Task: estimate the PBEsol on r²SCAN+rVV10 geometries result for perovskite BaSnO3 ((001) film at +2% biaxial strain, space group P4/mmm, pseudocubic axes a ≤ b) (remark: not checked against measurements).
Answer: mean Born effective charge of Ba along a 2.75 e, mean Born effective charge of Ba along b 2.75 e, mean Born effective charge of Ba along c 2.77 e, mean Born effective charge of Sn along a 4.50 e, mean Born effective charge of Sn along b 4.50 e and mean Born effective charge of Sn along c 4.42 e